Within r2SCAN on r2SCAN+rVV10 geometries, 2H-WSe2 (P63/mmc) with Nb on 12.5% of the W sites (2.0×10²¹ cm⁻³) (bulk layered crystal, periodic array of neutral dopants, at the undoped r2SCAN+rVV10 lattice, no spin-orbit coupling) (remark: the same calculation in HSE06 missed its lab check) is found to have an optical effective mass m*$_{opt}$ (undoped host, rigid bands, same hole concentration) of 0.904 m_0 and a ħω_p (unscreened, undoped host in the RBA, equal hole density) of 1.75 eV.

Within TASK on r2SCAN geometries, Sb-substituted 3C-SiC (F-43m) at a doping level of 1.8×10²¹ atoms/cm³ (3.7% of C lattice positions) (periodically doped with neutral impurities, r2SCAN cell parameters from before doping, excluding SOC) (remark: the same calculation in HSE06 missed its lab check) is found to have a Drude effective mass of the dopant-free host with as many conduction electrons, modelled with rigid bands of 0.356 m_0 and an unscreened Drude plasma frequency of the pure host with equivalent rigid-band electron doping of 2.63 eV.

2H-WS$_2$:N (P63/mmc, [N] = 5.7×10²⁰ cm⁻³, 1.56% of S sites) (neutral dopants periodically arranged in the layered bulk, cell fixed to the undoped r2SCAN+rVV10 one, spin-orbit interaction omitted) was studied in TASK on r2SCAN+rVV10 geometries (remark: the same calculation in HSE06 missed its lab check), where its optical effective mass m*$_{opt}$ (undoped host, rigid bands, same hole concentration) equals 0.740 m_0 and its ħω_p (unscreened, undoped host in the RBA, equal hole density) equals 1.04 eV.

2H-WS$_2$:P (P63/mmc, [P] = 3.7×10²⁰ cm⁻³, 1% of S sites) (neutral dopants periodically arranged in the layered bulk, cell fixed to the undoped r2SCAN+rVV10 one, spin-orbit interaction omitted) was studied in LAK on r2SCAN+rVV10 geometries (remark: the same calculation in HSE06 missed its lab check), where its optical effective mass m*$_{opt}$ (undoped host, rigid bands, same hole concentration) equals 0.692 m_0 and its ħω_p (unscreened, undoped host in the RBA, equal hole density) equals 0.856 eV.

SiGe (space group F-43m) doped with 3.7×10²⁰ cm⁻³ B occupying 1.56% of the Ge sublattice (ordered alloy, neutral dopants in a periodic supercell, undoped r2SCAN lattice parameters, without SOC) was studied in TASK on r2SCAN geometries (remark: the same calculation in HSE06 missed its lab check), where its optical effective mass m*$_{opt}$ (undoped host, rigid bands, same hole concentration) equals 0.273 m_0 and its ħω_p (unscreened, undoped host in the RBA, equal hole density) equals 1.36 eV.

In-doped Si (Fd-3m, 3.12 at.% substitutional In, 1.5×10²¹ cm⁻³) (periodically doped with neutral impurities, r2SCAN cell parameters from before doping, excluding SOC) was studied in TASK on r2SCAN geometries (remark: the same calculation in HSE06 missed its lab check), where its optical effective mass m*$_{opt}$ (undoped host, rigid bands, same hole concentration) equals 0.362 m_0 and its ħω_p (unscreened, undoped host in the RBA, equal hole density) equals 2.43 eV.

the P-4m2 phase of Si$_3$Ge in which tellurium substitutes for 4.17% of the silicon atoms (1.5×10²¹ dopants per cm³) (ordered alloy, periodic array of neutral dopants, site beside 2 Si and 2 Ge, at the undoped r2SCAN lattice, site symmetry mm2, no spin-orbit coupling) was studied in TASK on r2SCAN geometries (remark: the same calculation in HSE06 missed its lab check; another form is close in energy, and other methods may prefer it), where its Drude effective mass of the dopant-free host with as many conduction electrons, modelled with rigid bands equals 0.455 m_0 and its unscreened Drude plasma frequency of the pure host with equivalent rigid-band electron doping equals 3.02 eV.